Computed values

With DD-PBE0 on HSE06 geometries, we obtain for In_{Hf} in HfO₂ (Pca2₁) (charge +1, spin 1, about C1 symmetry, nucleus: Hf with 7 O at 2.04 to 2.21 Å, 2.18 Å from the atom with the most spin) (remark: a lower, rearranged state exists; the electron may be partly the host's own; the isotropic part lacks core polarization) an isotropic hyperfine coupling constant of ¹⁷⁷Hf of -9.52 MHz and a ¹⁷⁷Hf anisotropic hyperfine parameter b (A∥ = a + 2b) of -0.33 MHz.